First-principles data

According to MACE-MPA-0 (machine-learned potential), MgTiZn (P4/nmm, #129) (remark: doubtful: it relaxed to a cell whose proportions differ from the given one's by over 8%) has an elastic constant C44 of 53.23 GPa, a Poisson's ratio (Hill average) of 0.353, a longitudinal speed of sound in a polycrystal of 4.636 km/s, a transverse speed of sound in a polycrystal of 2.209 km/s and an elastic Debye temperature of 284.6 K.
At the PET-OMAD-S (machine-learned potential) level, PtPdPb4 (P4/mmm) shows an elastic constant C44 of 10.76 GPa, a Poisson's ratio (Hill average) of 0.384, a longitudinal speed of sound in a polycrystal of 2.594 km/s, a transverse speed of sound in a polycrystal of 1.125 km/s and an elastic Debye temperature of 129.2 K.
At the DFT-PBEsol level, AsBiGa₂ (I-42d, #122) shows an elastic constant C44 of 38.97 GPa, a Poisson's ratio (Hill average) of 0.261, a longitudinal speed of sound in a polycrystal of 3.771 km/s, a transverse speed of sound in a polycrystal of 2.144 km/s and an elastic Debye temperature of 237.2 K.
At the PET-MAD-S 1.6 (machine-learned potential) level, Ca2AuN (R3m) shows an elastic constant C44 of 30.08 GPa, a Poisson's ratio (Hill average) of 0.281, a longitudinal speed of sound in a polycrystal of 4.156 km/s, a transverse speed of sound in a polycrystal of 2.294 km/s and an elastic Debye temperature of 279.9 K.
At the PET-OMat-S (machine-learned potential) level, Hf₂MoSb (P4/mmm, #123) shows an elastic constant C44 of 38.16 GPa, a Poisson's ratio (Hill average) of 0.339, a longitudinal speed of sound in a polycrystal of 4.076 km/s, a transverse speed of sound in a polycrystal of 2.011 km/s and an elastic Debye temperature of 247.5 K.
According to PET-OMat-S (machine-learned potential), Zn8S6SeTe (R3m) has an elastic constant C44 of 25.67 GPa, a Poisson's ratio (Hill average) of 0.293, a longitudinal speed of sound in a polycrystal of 4.781 km/s, a transverse speed of sound in a polycrystal of 2.586 km/s and an elastic Debye temperature of 308.2 K.
At the PET-MAD-S 1.6 (machine-learned potential) level, KNa4F5 (R-3m) shows an elastic constant C44 of 36.56 GPa, a Poisson's ratio (Hill average) of 0.243, a longitudinal speed of sound in a polycrystal of 5.543 km/s, a transverse speed of sound in a polycrystal of 3.227 km/s and an elastic Debye temperature of 449.3 K.
At the PET-OMAD-S (machine-learned potential) level, Ag₅CaMg (I-4m2, #119) shows an elastic constant C44 of 20.54 GPa, a Poisson's ratio (Hill average) of 0.334, a longitudinal speed of sound in a polycrystal of 3.811 km/s, a transverse speed of sound in a polycrystal of 1.902 km/s and an elastic Debye temperature of 237.6 K.